Simulation summary

GGA-PBEsol predicts that Cr3Al in Fm-3m, cubic (remark: doubtful) has a net magnetization of 0.7 μ_B/atom.
AM05 predicts that Fe6ZnGe in P4/mmm (+1.6% biaxial strain in the (001) plane, other dimensions held) has a net magnetization of 1.8 μ_B/atom.
r²SCAN predicts that CmNi2 in Fd-3m, cubic has a net magnetization of 0.0 μ_B/atom.
r²SCAN+rVV10 predicts that Fe2Co in P-3m1, trigonal ((0001) biaxial strain, ε = -1.5%) has a net magnetization of 2.4 μ_B/atom.